First-principles data

amorphous Si3N4 with 4.3 NH2 and 4.3 NH per nm², carrying the product of N-H* + MoO2(acac)2 → N-MoO2(acac)* + Hacac, H2 adsorbed, 2.33 nm² cell, gas at 10 Pa by transition-state theory on HSE06-D3(BJ)//r²SCAN+rVV10 (remark: not checked against measurements; one patch of a glass that a learned potential made; the precursor's own reaction is doubtful; the reference surface relaxed to a lower form; the slab has a lower form) -> log10(θ) at adsorption-desorption equilibrium for the intact molecule, 250 °C, reactions ignored -7.3
a-Al2O3 (7.2 OH/nm²), reaction O-H* + MoCl5 → O-MoCl4* + HCl at a full inhibitor layer of pinacolborane (bound by HBpin + H* → BC6H12O2* + H2; 2.7 per nm²), less one molecule per cell,, lateral cell area 1.11 nm², under 10 Pa of gas by transition-state theory on HSE06-D3(BJ)//r²SCAN+rVV10 (remark: not checked against measurements; one patch of a glass that a learned potential made; the slab has a lower form; with estimated vibrations) -> log10 of net reaction events per site per second at 250 °C, disregarding competing reactions 1.9, log10 of net reaction events per site per second at 400 °C, disregarding competing reactions 1.0, log10 of net reaction events per site per second at 550 °C, disregarding competing reactions 0.5
hydroxylated monoclinic ZrO2(-111), with 4.5 bridging OH per nm², reaction O-H* + MoCl5 → O-MoCl4* + HCl at a full inhibitor layer of butanal (bound by butanal + H* → C4H9O*; 3.0 per nm²), less one molecule per cell,, 1.33 nm² cell by r²SCAN+rVV10 -> reacting H-Cl distance at the transition state 1.58 Å, reacting Mo-O distance at the transition state 1.84 Å, reacting O-H distance at the transition state 1.23 Å, reacting Mo-Cl distance at the transition state 3.07 Å
hydroxylated hexagonal La2O3(0001), with 10.0 OH per nm², reaction Ru(tmm)(CO)3 → RuC7H6O3* (in which the surface's O-H bond parts; Ru(tmm)(CO)3 = tricarbonyl(trimethylenemethane)ruthenium) at a full inhibitor layer of aniline (bound by aniline + OH* → C6H6N* + H2O; 3.3 per nm²), less one molecule per cell,, 1.20 nm² cell by r²SCAN+rVV10 (remark: not checked against measurements; other bonds change too; the slab has a lower form; the surface has many forms, and lower ones may exist) -> reaction energy from the separated reactants to the adsorbed products -0.67 eV
bare (100) face of TiN, reaction C8H17S* → C8H16 + SH* at a full inhibitor layer of 1-octanethiol (bound by OctSH → C8H17S* + ½ H2; 5.6 per nm²), surface cell area 1.78 nm² by RPBE//r²SCAN+rVV10 (remark: r2SCAN+rVV10 missed its lab check on layers' densities and losses) -> reaction barrier 2.87 eV, ΔE_rxn (adsorbed products) 0.40 eV, reaction energy ΔE, products fully separated -1.70 eV, desorption energy of the gaseous by-product -2.09 eV
amorphous MoO3 with 4.1 OH per nm² (a model of molybdenum's native oxide), carrying the product of O-H* + Ru(EtCp)(dmpd) → O-Ru(EtCp)* + Hdmpd, reaction Ru(EtCp)* + H2 → RuH(EtCp)* + H* (with that H on an atom that held the fragment), 1.46 nm² cell, gas at 10 Pa by transition-state theory on HSE06-D3(BJ)//r²SCAN+rVV10 (remark: not checked against measurements; from a constrained structure, not a true saddle; one patch of a glass that a learned potential made; the precursor's own reaction is doubtful; the product can fall back, so it assumes a further step that takes 1 s; with estimated vibrations) -> log10 of net reaction events per site per second at 150 °C, disregarding competing reactions -4.9, log10 of net reaction events per site per second at 250 °C, disregarding competing reactions -5.2, log10 of net reaction events per site per second at 350 °C, disregarding competing reactions -6.0, log10 of net reaction events per site per second at 450 °C, disregarding competing reactions -6.6
Cu2O(100) with 5.6 bridging OH per nm² (a model of copper's native oxide), carrying the product of O-H* + Mo(MeCp)(CO)2(NO) → O-Mo(CO)2(NO)* + MeCpH, reaction Mo(CO)2(NO)* + H2 → Mo(CO)(NO)(H2)* + CO, 1.43 nm² cell by r²SCAN+rVV10 (remark: the reference surface relaxed to a lower form; the surface rearranged as it relaxed) -> dTS(Mo–H) of the bond formed in the reaction 1.77 Å, Mo–C separation at the saddle point for the bond that breaks 3.15 Å, lower limit of the transition-state imaginary frequency 69 cm-1
clean (110) surface of tungsten, WF6 adsorbed on a full inhibitor layer of butanethiol (bound by BuSH → C4H9S* + ½ H2; 6.1 per nm²), surface cell area 1.48 nm² by transition-state theory on optB88-vdW//r²SCAN+rVV10 (remark: not checked against measurements; the adsorbed precursor is ionized, so this holds only at about one per cell; with estimated vibrations) -> Arrhenius activation energy for molecular desorption (400 °C) 0.79 eV, log10(k_des/s⁻¹) for molecular desorption at 250 °C 7.8, log10(k_des/s⁻¹) for molecular desorption at 400 °C 9.6, log10(k_des/s⁻¹) for molecular desorption at 550 °C 10.6